Computed values

trigonal MgSeTe2Zn2 (space group P3m1), neutral Zn(i), 24-atom cell, from the pure elements
functional: GGA-PBEsol
formation energy: 1.91 eV

Pt5Cu7 (space group C2/m)
functional: r²SCAN
minimum atomic pair distance r_min: 2.582 Å